First-principles data

According to r²SCAN+rVV10, Co2MnGa(100) on top of calcium selenide (100) (remark: this method failed a lab check: work of separation) has a work of separation per unit area of 1.40 J m⁻². According to r²SCAN+rVV10, a bismuth(0001)/tetragonal zirconia-structured hafnium oxide (001) stack has an interfacial separation of 2.56 Å.